Calculated properties

compound; space group; system; method; remark; vacuum work function [eV]; expt.
Ag3Au; -; slab cut parallel to the (0001) plane, thickness of about 9 Å, with substitution of the outermost Ag by Pt; DFT-PBEsol; -; 5.61; -
hexagonal close-packed palladium; -; (10-10)-oriented surface, 11.8 Å thick layer; DFT-r2SCAN; doubtful; 5.16; Pd (Fm-3m): work function = 5 eV (photoelectric)
beta-nickel hydride; -; (110)-oriented surface, 9.1 Å thick layer; DFT (LDA); -; 4.35; -
C16 Zr2Ni; I4/mcm; (101) surface, 4.1 Å film; DFT-PBE; -; 3.55; -
orthorhombic ordered Zr0.5Ti0.5Si; #26; (010)-oriented surface, 15.5 Å thick layer; optB88-vdW; -; 4.04; -
orthorhombic TaVO4; #65; (100)-oriented surface, 13.2 Å thick layer; DFT-PBE; -; 4.40; -
BiSb3SeTe5; -; P substituting for Te (site 1 of 5) in a sheet, 20% P; r2SCAN+D4; doubtful; 5.18; -
beta-cobalt; -; (111)-oriented surface, 4.0 Å thick layer; DFT-PBEsol; doubtful; 4.26; Co (fcc, Fm-3m): work function = 5 eV
Ta2HfSi6; -; slab cut parallel to the (001) plane, t_film ≈ 13 Å, surface ∥ parent {0001}_hex; DFT-PBE; -; 4.14; -
trigonal Pt3VSe8; #164; 2D sheet, 1 monolayer; PBE+D3(BJ); -; 5.26; -
tungsten; -; (111)-oriented surface, 5.5 Å thick layer; DFT-PBEsol; -; 4.29; work function = 4.4 eV (bcc, single crystal, (111) face, thermionic emission)
orthorhombic Nb2Ta; #69; (001)-oriented surface, 21.1 Å thick layer; DFT-PBEsol; -; 4.63; -
trigonal hafnium ditelluride; #164; 2D sheet, 2-layer-thick film; DFT (LDA); -; 5.03; -
orthorhombic PtHfSi2; #31; (100)-oriented surface, 8.2 Å thick layer; DFT-PBEsol; -; 4.32; -
cubic Sn2Au; #225; (111)-oriented surface, 15.3 Å thick layer; DFT (LDA); -; 4.33; -
ordered Ta0.75Nb0.25S2; -; 2D sheet; DFT-r2SCAN; -; 6.11; -
Al2CuMg; -; slab cut parallel to the (001) plane, ca. 14 Å thick; DFT-r2SCAN; -; 4.33; -
trigonal NbTaHfC3; #156; (11-20)-oriented surface, 4.8 Å thick layer; DFT-PBEsol; -; 3.91; -
tetragonal MoVC; #119; (100)-oriented surface, 4.2 Å thick layer; DFT-r2SCAN; -; 4.14; -
monoclinic PtNi; #12; (100)-oriented surface, 4.4 Å thick layer; DFT-PBEsol; -; 5.30; -
WSiGe; P3212; (0001) surface, 4.5 Å film; DFT (LDA); doubtful; 4.77; -
Ru; Fm-3m; (111) surface, 13.0 Å film; DFT-PBE; -; 4.81; Ru (hcp, P63/mmc): work function = 4.52 eV (photoelectric)
orthorhombic RuTiO4; #65; (010)-oriented surface, 6.6 Å thick layer; DFT-PBEsol; -; 5.62; -
niobium metal; -; (001)-oriented surface, 21.5 Å thick layer; revPBE; -; 3.42; work function = 4.02 eV (bcc, single crystal, (001) face)
orthorhombic BiInAg; #44; (010)-oriented surface, 8.4 Å thick layer; DFT-PBEsol; -; 4.04; -
monoclinic Si4C3Ge; #8; (010)-oriented surface, 4.8 Å thick layer; revPBE; -; 4.80; -
rhombohedral TaAsBr; #160; 2D sheet, 4-layer-thick film; PBE+D3(BJ); doubtful; 3.86; -
WC-type chromium monocarbide; -; (11-20)-oriented surface, 5.3 Å thick layer; optB88-vdW; doubtful; 4.33; -
SrAlGe; P-6m2; (11-20) surface, 12.9 Å film; r2SCAN+SOC; -; 3.75; -
monoclinic ordered Sc0.8Al0.2N; #12; (100)-oriented surface, 18.2 Å thick layer; DFT (LDA); -; 3.39; -
barium monosilicide; -; slab cut parallel to the (001) plane, thickness of about 10 Å, with substitution of the outermost Ba by Ca; DFT-PBEsol; -; 3.48; -
WC-type molybdenum phosphide; -; (11-20)-oriented surface, 6.4 Å thick layer; rev-vdW-DF2; -; 4.80; -